Simulation summary

Formula, Space group, Method, Result
VIr₂TeSe₅, Cm, r2SCAN, theoretical density 8.393 g/cm³; average nearest-neighbor distance 2.499 Å; length of lattice vector a 18.80 Å; length of lattice vector b 3.812 Å; lattice parameter c 5.290 Å; β (conventional cell) 91.51 °
MoWVReS₈, Cm, r2SCAN+D3(BJ), theoretical density 6.098 g/cm³; average nearest-neighbor distance 2.371 Å; length of lattice vector a 25.22 Å; length of lattice vector b 3.140 Å; lattice parameter c 5.449 Å; β (conventional cell) 102.5 °
Ta₂NbWIr, Fmm2, r2SCAN, theoretical density 16.44 g/cm³; average nearest-neighbor distance 2.775 Å; mean interatomic distance between tungsten and its 14 nearest neighbouring atoms 2.977 Å; mean interatomic distance between niobium and its 14 nearest neighbouring atoms 2.994 Å
PbSiGe₁₆C₂, Pm, PBEsol, theoretical density 5.504 g/cm³; average nearest-neighbor distance 2.310 Å; length of lattice vector a 6.951 Å; length of lattice vector b 3.846 Å; lattice parameter c 16.21 Å; β (conventional cell) 98.21 °